Simulation summary

## thermal ALD of CuAl2 on Al-terminated θ-CuAl2(001) from [CuCl]3, then Al(CH3)3, then H2, doses: 10 Pa for 2 s then 100 Pa for 10 s then 100 Pa for 10 s, with 5 s purges
a mean-field microkinetic model on optB88-vdW//rev-vdW-DF2 (worse than guessing on published processes) results
remark: this model missed its lab check; growth from the precursor alone may be false; saturation is unsure, as dense layers rebuild the surface; no growth of CuAl2, with solid C favoured; that may be false, as this functional puts deposition too far uphill; a gap in growth may be false, as a full layer can jam in the model
net Al growth per cycle (200 °C): 0.00 atoms/nm²
net Cu growth per cycle (200 °C): 0.12 atoms/nm²

## free-standing (112)-oriented anatase TiO2 film (I41/amd, 6 cation layers thick), with 3 H2O taken up on each face per 29 Å² cell
one-shot HSE06 on r2SCAN+rVV10 orbitals and geometries results
remark: not checked against measurements; these methods wrongly put other TiO2 phases below rutile
energy relative to the bulk rutile (P42/mnm) phase and free H2O at 0 K: -230.4 meV per cation
energy of the crystal that it was cut from relative to the bulk rutile (P42/mnm) phase: -90.5 meV per cation

## H-transfer step from adsorbed HN(CH3)2 to the W(110) surface, HN(CH3)2* → N(CH3)2* + H*
harmonic transition-state theory on RPBE//rev-vdW-DF2 results
log10 of the forward rate constant in s⁻¹ (200 °C): 6.2
log10 of the forward rate constant in s⁻¹ (300 °C): 7.5
log10 of the forward rate constant in s⁻¹ (400 °C): 8.4
log10 of the backward rate constant in s⁻¹ (300 °C, per site at unit coverages): 2.0
log10 of the reaction probability per collision from the gas (300 °C): -5.3

## reaction RhO(Cp)* → RhO* + (Cp)* on Rh(111)
harmonic transition-state theory on r2SCAN+rVV10//rev-vdW-DF2 results
remark: the same calculation in rev-vdW-DF2 missed its lab check on barriers; DFT didn't follow the whole path; the slab's lower magnetic state isn't used
log10 of the forward rate constant in s⁻¹ (200 °C): 3.4
log10 of the forward rate constant in s⁻¹ (300 °C): 5.0
log10 of the forward rate constant in s⁻¹ (400 °C): 6.1
log10 of the backward rate constant in s⁻¹ (300 °C, per site at unit coverages): 5.5

## the gas-phase reaction Ga(NMe2)3 → GaH(NMe2)2 + MeN=CH2
transition-state theory on ωB97M(2)//PBE0-D3(BJ) results
remark: not checked against measurements
log10 of the high-pressure rate constant in s⁻¹ (200 °C): -8.0
log10 of the high-pressure rate constant in s⁻¹ (300 °C): -4.2
log10 of the high-pressure rate constant in s⁻¹ (400 °C): -1.6

## dissociation of Al(acac)* into Al* and acac* on Ru(10-15), acac: acetylacetonate
r2SCAN+rVV10//rev-vdW-DF2 results
remark: this method puts whole depositions too far uphill
reaction energy (each species adsorbed separately): 0.39 eV

## Hf0.5Zr0.5O2:Zn (Pca2₁, 3.12% cation-site substitution, 1.56% of O sites vacant for charge balance), (111) film at 0% biaxial strain, one quasi-random Zr16Hf15ZnO63 cell, single domain, axis 1 the long one and 3 along the polarization as counted from fluorite
DFT (r2SCAN) results
remark: not checked against measurements
elastic constant C44: 83 GPa
elastic constant C55: 78 GPa
elastic constant C66: 115 GPa

## individual Pt atom on a free-standing 1H-WSe2 monolayer in which O occupies one Se site of the upper Se plane
RPBE on r2SCAN+rVV10 geometries results
remark: not checked against measurements
barrier to pass through the sheet from where it lands (from above): 2.82 eV
barrier to pass through the sheet from where it lands (from below): 3.04 eV

## w-InN, Ta_i
DFT (r2SCAN) results
Bader charge of the Ta atom (defect charge +5): 2.43 e

## bare Mo(110), Ta atom (in C8H24N4Ta; bonded to 4 N, and to Mo of the surface) of the adsorbed product of the step Ta(NMe2)5 → Ta(NMe2)4* + NMe2*, coverage 0.89 per nm²
r2SCAN+rVV10 results
remark: the product may have lower forms
shortest bond length Ta-N: 2.05 Å
longest bond length Ta-N: 2.15 Å
bond length Ta-Mo (to the surface): 2.79 Å
height above the adsorbate-free surface's top heavy atom: 2.5 Å

## β-ZrF4 (100) facet, reaction Zr(CH3)2* + F* + Al(CH3)3(g) → Zr(CH3)3* + AlF(CH3)2(g) at a top Zr atom (originally bonded to 6 F), 1.54 nm² cell
RPBE//r2SCAN+rVV10 results
remark: not checked against measurements
reaction energy of the ligand's uptake: 1.15 eV

## gaseous SiHCl2
ωB97X-D3(BJ) results
dipole moment: 1.08 D